Task: estimate the HSE06 result for a Ga vacancy near the interface of SiO2 on GaN(1-100) (1.5 Å into the GaN from interface 2, at a site bonded to 4 N) (remark: one site in one model; the defect moves or rebonds away from this site; this method missed its lab check; includes rebonding).
Answer: ε_vert(+1→0) − E_VBM(GaN) 3.36 eV, relaxation energy after the vertical transition from charge +1 to 0 2.46 eV, ε_vert(0→+1) − E_VBM(GaN) -0.06 eV, relaxation energy after the vertical transition from charge 0 to +1 0.95 eV and mass-weighted atomic displacement on charge capture or emission, ΔQ (+1/0) 11.8 amu^½ Å